According to DD-PBE0 on HSE06 geometries, B on Ga's site next to a vacancy of Ga in wurtzite GaN (space group P63mc) (charge 0, spin 3/2, about C1 symmetry, nucleus: Ga with 4 N at 1.92 to 1.99 Å, 3.62 Å from the atom with the most spin) has a ⁶⁹Ga nuclear quadrupole coupling eQV_zz/h of 15.4 MHz and a Voronoi spin population of the atom of -0.006 electrons.
According to DD-PBE0 on HSE06 geometries, Cr on Ga's site in beta-Ga2O3 (space group C2/m) (charge +1, spin 1, on the Ga site with 6 O at a mean 2.00 Å, about Cs symmetry, nucleus: Ga with 6 O at 1.93 to 2.12 Å, 3.14 Å from the atom with the most spin, mean of 2 alike) has a ⁶⁹Ga nuclear quadrupole coupling eQV_zz/h of 10.4 MHz and a Voronoi spin population of the atom of 0.002 electrons.